Calculated properties

LiInW2O8 (C2/c) was studied in r2SCAN, where its per-axis rms displacement of Li atoms from equilibrium at 0 K equals 0.097 Å, its per-axis rms displacement of In atoms from equilibrium at 0 K equals 0.034 Å, its per-axis rms displacement of W atoms from equilibrium at 0 K equals 0.028 Å and its per-axis rms displacement of O atoms from equilibrium at 0 K equals 0.055 Å. Within r2SCAN+U, W2Mn2LaSr3O12 (P1, No. 1) is found to have a per-axis rms displacement of Sr atoms from equilibrium at 0 K of 0.042 Å, a per-axis rms displacement of La atoms from equilibrium at 0 K of 0.035 Å, a per-axis rms displacement of Mn atoms from equilibrium at 0 K of 0.042 Å, a per-axis rms displacement of W atoms from equilibrium at 0 K of 0.027 Å and a per-axis rms displacement of O atoms from equilibrium at 0 K of 0.060 Å. Within r2SCAN, TlIO4 (I4_1/a, No. 88) is found to have a per-axis rms displacement of Tl atoms from equilibrium at 0 K of 0.045 Å, a per-axis rms displacement of I atoms from equilibrium at 0 K of 0.042 Å and a per-axis rms displacement of O atoms from equilibrium at 0 K of 0.075 Å. SrMg2S3 (P-3m1) was studied in r2SCAN, where its per-axis rms displacement of Sr atoms from equilibrium at 0 K equals 0.041 Å, its per-axis rms displacement of Mg atoms from equilibrium at 0 K equals 0.062 Å and its per-axis rms displacement of S atoms from equilibrium at 0 K equals 0.052 Å. Ru2ZnO6 (P321, No. 150) was studied in r2SCAN, where its per-axis rms displacement of Zn atoms from equilibrium at 0 K equals 0.040 Å, its per-axis rms displacement of Ru atoms from equilibrium at 0 K equals 0.029 Å and its per-axis rms displacement of O atoms from equilibrium at 0 K equals 0.052 Å. Within r2SCAN, Ti2Nb2C3 (C2/m) is found to have a per-axis rms displacement of Ti atoms from equilibrium at 0 K of 0.036 Å, a per-axis rms displacement of Nb atoms from equilibrium at 0 K of 0.031 Å and a per-axis rms displacement of C atoms from equilibrium at 0 K of 0.050 Å. Within r2SCAN, Ti3Si2 (P4/mbm, No. 127) is found to have a per-axis rms displacement of Ti atoms from equilibrium at 0 K of 0.040 Å and a per-axis rms displacement of Si atoms from equilibrium at 0 K of 0.045 Å. Within r2SCAN, BiCaO3 (R3, No. 146) is found to have a per-axis rms displacement of Ca atoms from equilibrium at 0 K of 0.047 Å, a per-axis rms displacement of Bi atoms from equilibrium at 0 K of 0.030 Å and a per-axis rms displacement of O atoms from equilibrium at 0 K of 0.061 Å. FeNiAgF6 (P-31c, No. 163) was studied in r2SCAN+U, where its per-axis rms displacement of Ag atoms from equilibrium at 0 K equals 0.047 Å, its per-axis rms displacement of Ni atoms from equilibrium at 0 K equals 0.045 Å, its per-axis rms displacement of Fe atoms from equilibrium at 0 K equals 0.044 Å and its per-axis rms displacement of F atoms from equilibrium at 0 K equals 0.067 Å. Within r2SCAN, Mo3W (R-3m, No. 166) is found to have a per-axis rms displacement of W atoms from equilibrium at 0 K of 0.026 Å and a per-axis rms displacement of Mo atoms from equilibrium at 0 K of 0.031 Å. TaFe2 (P63/mmc) was studied in r2SCAN, where its per-axis rms displacement of Ta atoms from equilibrium at 0 K equals 0.030 Å and its per-axis rms displacement of Fe atoms from equilibrium at 0 K equals 0.038 Å. UMg2Na3Te6 (C2/m, No. 12) was studied in r2SCAN+rVV10, where its per-axis rms displacement of Na atoms from equilibrium at 0 K equals 0.077 Å, its per-axis rms displacement of Mg atoms from equilibrium at 0 K equals 0.069 Å, its per-axis rms displacement of U atoms from equilibrium at 0 K equals 0.033 Å and its per-axis rms displacement of Te atoms from equilibrium at 0 K equals 0.042 Å. Within r2SCAN, ScMgCu3Se4 (P-43m, No. 215) is found to have a per-axis rms displacement of Cu atoms from equilibrium at 0 K of 0.056 Å, a per-axis rms displacement of Mg atoms from equilibrium at 0 K of 0.059 Å, a per-axis rms displacement of Sc atoms from equilibrium at 0 K of 0.044 Å and a per-axis rms displacement of Se atoms from equilibrium at 0 K of 0.045 Å. SrK3Rb3I8 (R-3m, No. 166) was studied in r2SCAN+rVV10, where its per-axis rms displacement of Rb atoms from equilibrium at 0 K equals 0.059 Å, its per-axis rms displacement of K atoms from equilibrium at 0 K equals 0.070 Å, its per-axis rms displacement of Sr atoms from equilibrium at 0 K equals 0.052 Å and its per-axis rms displacement of I atoms from equilibrium at 0 K equals 0.053 Å. Within r2SCAN, CuCrS2 (R3m) is found to have a per-axis rms displacement of Cu atoms from equilibrium at 0 K of 0.055 Å, a per-axis rms displacement of Cr atoms from equilibrium at 0 K of 0.041 Å and a per-axis rms displacement of S atoms from equilibrium at 0 K of 0.047 Å. Cu2Ge3O8 (C2/m, No. 12) was studied in r2SCAN, where its per-axis rms displacement of Cu atoms from equilibrium at 0 K equals 0.040 Å, its per-axis rms displacement of Ge atoms from equilibrium at 0 K equals 0.034 Å and its per-axis rms displacement of O atoms from equilibrium at 0 K equals 0.050 Å. Within r2SCAN, Ba3LaRhO6 (R-3c) is found to have a per-axis rms displacement of Ba atoms from equilibrium at 0 K of 0.036 Å, a per-axis rms displacement of La atoms from equilibrium at 0 K of 0.032 Å, a per-axis rms displacement of Rh atoms from equilibrium at 0 K of 0.031 Å and a per-axis rms displacement of O atoms from equilibrium at 0 K of 0.060 Å. Within r2SCAN, MgMoO4·H2O (P-1) is found to have a per-axis rms displacement of Mg atoms from equilibrium at 0 K of 0.052 Å, a per-axis rms displacement of Mo atoms from equilibrium at 0 K of 0.035 Å, a per-axis rms displacement of O atoms from equilibrium at 0 K of 0.066 Å and a per-axis rms displacement of H atoms from equilibrium at 0 K of 0.156 Å. Cr2BaK2O8 (R-3m, No. 166) was studied in r2SCAN, where its per-axis rms displacement of K atoms from equilibrium at 0 K equals 0.061 Å, its per-axis rms displacement of Ba atoms from equilibrium at 0 K equals 0.050 Å, its per-axis rms displacement of Cr atoms from equilibrium at 0 K equals 0.043 Å and its per-axis rms displacement of O atoms from equilibrium at 0 K equals 0.072 Å. Y2Cr2C3 (C2/m) was studied in r2SCAN, where its per-axis rms displacement of Y atoms from equilibrium at 0 K equals 0.036 Å, its per-axis rms displacement of Cr atoms from equilibrium at 0 K equals 0.037 Å and its per-axis rms displacement of C atoms from equilibrium at 0 K equals 0.058 Å. CaFe2O4-type Gd2BaO4 was studied in r2SCAN, where its per-axis rms displacement of Ba atoms from equilibrium at 0 K equals 0.036 Å, its per-axis rms displacement of Gd atoms from equilibrium at 0 K equals 0.031 Å and its per-axis rms displacement of O atoms from equilibrium at 0 K equals 0.059 Å. CrCoPt2 (P4/mmm) was studied in r2SCAN, where its per-axis rms displacement of Cr atoms from equilibrium at 0 K equals 0.040 Å, its per-axis rms displacement of Co atoms from equilibrium at 0 K equals 0.040 Å and its per-axis rms displacement of Pt atoms from equilibrium at 0 K equals 0.028 Å. Within r2SCAN, NbBiO4 (P-1, No. 2) is found to have a per-axis rms displacement of Bi atoms from equilibrium at 0 K of 0.033 Å, a per-axis rms displacement of Nb atoms from equilibrium at 0 K of 0.032 Å and a per-axis rms displacement of O atoms from equilibrium at 0 K of 0.060 Å. Al2AuCuSe4 (I-42m, No. 121) was studied in r2SCAN, where its per-axis rms displacement of Cu atoms from equilibrium at 0 K equals 0.057 Å, its per-axis rms displacement of Au atoms from equilibrium at 0 K equals 0.063 Å, its per-axis rms displacement of Al atoms from equilibrium at 0 K equals 0.054 Å and its per-axis rms displacement of Se atoms from equilibrium at 0 K equals 0.045 Å.